The reaction Ru(chd)(CO)3 → Ru(CO)3* + chd* (with further changes of bonds; Ru(chd)(CO)3 = tricarbonyl(1,3-cyclohexadiene)ruthenium) on clean C54-TiSi2(001) (1.57 nm² of surface per supercell) was studied in r²SCAN+rVV10 (remark: this method missed its lab check on barriers; a lower path may exist; includes a rearrangement of the surface; other bonds change too; the adsorbed molecule has a nearly broken bond; the slab has a lower form), where its activation barrier (from the adsorbed state) equals 0.73 eV. Within PBEsol ΔSCF on r²SCAN+rVV10 geometries, a Ga atom (bonded to 3 F, and to O of the surface) of intact adsorbed GaF3 on hydroxylated α-cristobalite SiO2(101) (single silanols, 4.9 OH/nm²) (areal coverage of 0.61 per square nanometer) (remark: not checked against measurements) is found to have a core-level Ga 2p3/2 binding-energy shift (relative to Ga bonded to 3 F in gaseous GaF3) of -2.26 eV.